[r2SCAN meta-GGA] lanthanum iridium silicide (LaIrSi2) [Cmcm, orthorhombic], (061) surface: workfunction = 3.74 eV
[r2SCAN meta-GGA] strontium platinum hydride (Sr2PtH6) [Cmce, orthorhombic]: cell volume per atom = 12.1 A^3/atom
[HSE06 hybrid DFT] lanthanum copper niobium oxide (La2CuNbO6) [P2_1/c, monoclinic]: computed smallest direct band-gap energy Eg,dir = 2.73 eV
[r²SCAN+rVV10] BiIO6 [R3, rhombohedral]: formation energy per atom = -0.39 eV atom⁻¹
[HSE06 hybrid DFT] ordered Rb0.5K0.5SiH3 [R-3m, rhombohedral]: computed smallest direct band-gap energy Eg,dir = 3.60 eV
[rev-vdW-DF2] SnBr2F2(001) [P4/mmm, tetragonal]: surface formation energy = 0.04 J/m2
[r²SCAN+rVV10] calcium zinc phosphide (CaZn2P2) [P-3m1, trigonal]: formation energy per atom = -0.84 eV atom⁻¹
[our DFT code (PBEsol)] ZrO2: monoclinic ZrO2 with 1 C and 2 Si added, and 2 Zr removed, structure 1f9470: energy relative to the initial configuration = -0.24 eV
[r2SCAN meta-GGA] manganese cobalt antimonide (Mn4CoSb4) [Pmm2, orthorhombic]: cell volume per atom = 19.6 A^3/atom
[our DFT code (r²SCAN)] TiN/2.75 nm HfO2/0.4 nm SiO2 (cap plane: 1 La + 1 Sc, O-plane vacancies: 3, contact-plane vacancies: 4): Vth = 0.566 V, log10 of the gate leakage current density = -8.11 A/cm², sheet carrier concentration in the channel = 2.06 10¹²/cm², effective work function = 4.77 eV
[r2SCAN meta-GGA] zirconium molybdenum silicide (Zr3Mo2Si3) [P6_3/mcm, hexagonal]: formation energy per atom = -0.74 eV atom⁻¹
[r2SCAN meta-GGA] hafnium tin oxide (HfSnO4) [Pnc2, orthorhombic]: decomposition energy (negative if stable) = 36 meV per atom
[our DFT code (LDA, charged gate)] CN|Si4|H at −0.48% strain with 25×10¹² holes per cm²: band gap change due to the Stark effect = -15 meV, Vg = -6.60 V, capacitive equivalent thickness = 1.71 nm
[r2SCAN meta-GGA] dysprosium cobalt silicide (DyCoSi3) [I4mm, tetragonal]: formation energy per atom = -0.62 eV atom⁻¹
[r2SCAN meta-GGA] magnesium thorium nitride (Mg2ThN2) [P-3m1, trigonal]: magnetic moment per atom = 0.00 μ_B/atom
[VASP (LDA)] Cd knocked out of GaSb at −2.5% strain: threshold displacement energy (TDE) = 6.78 eV, threshold electron energy Eth for atomic displacement = 274 keV, recombination barrier = 0.312 eV, relaxation volume of the defect pair = -19.4 Å3
[RPBE] thorium zirconium nitride (ThZrN2) [R-3m, rhombohedral], (10-14) surface: final-state energy EFS for CH4 dissociation (adjacent fragments, RPBE) = 0.59 eV
[r2SCAN meta-GGA] orthorhombic WP2: formation energy per atom = -0.41 eV atom⁻¹
[HSE06 hybrid DFT] thallium cadmium chloride (Tl2CdCl4) [P2_1, monoclinic]: computed energy band gap = 4.40 eV
[rev-vdW-DF2] BiTeCl [P6_3mc, hexagonal]: E_exf = 16.6 meV Å⁻²
[r²SCAN+rVV10] radium copper nitride (RaCuN) [P4_2/mmc, tetragonal], (100) surface, another cut: surface formation energy = 0.97 J/m2
[DFT (PBEsol)] BaNiAs [P213]: volumetric mass density = 6.68 g/cc, DOS at EF = 0.47 per eV per atom
[r2SCAN meta-GGA] lanthanum aluminum silicide (La2Al3Si) [Pmm2, orthorhombic]: volumetric mass density = 4.39 g/cc, decomposition energy (negative if stable) = 8 meV per atom, cohesive energy (E_coh) = 4.52 eV atom⁻¹, DOS at EF = 0.39 per eV per atom
[DFT (PBEsol)] Ti3B2C2 [R-3m, rhombohedral]: cell volume per atom = 9.3 A^3/atom
[HSE06 hybrid DFT] MoO2Br2 [Cc, monoclinic]: computed energy band gap = 2.19 eV
[r2SCAN meta-GGA] potassium thorium arsenide (KTh3As4) [R-3m, rhombohedral]: computed energy band gap = 0.00 eV
[PET-MAD] magnesium copper phosphide (MgCuP) [Pnma, orthorhombic], (210) surface: transition-state energy for H2O dissociation (MLIP energies and geometries) = -0.39 eV, ΔE_ads of undissociated H2O (relaxed and computed with an ML potential) = -0.92 eV, H2O dissociation final-state energy EFS (adjacent fragments, ML potential energies and geometries) = -0.93 eV
[our DFT code (PBEsol)] GaN: GaN with 1 C and 3 F added, in charge state −1, structure aff636: energy relative to the initial configuration = 0.09 eV
[r²SCAN+rVV10] Rb5TeCl3 [Cmcm, orthorhombic]: magnetic moment per atom = 0.00 μ_B/atom
[our DFT code (PBE, five facets)] TiRe (B2) with the Re-richness parameter set to 0.2: area fraction of {100} facets = 91.8 %, work function (mean) = 3.38 eV, mean value of the surface stress = 0.477 N/m
[our DFT code (PBEsol)] Si: silicon with 1 B and 1 C added, in charge state +1, structure a028a4: energy relative to the initial configuration = -1.57 eV
[r2SCAN meta-GGA] Au2ZrGa intermetallic [Fm-3m, cubic], (110) surface (remark: perhaps lowered by a distortion): surface formation energy = 1.05 J/m2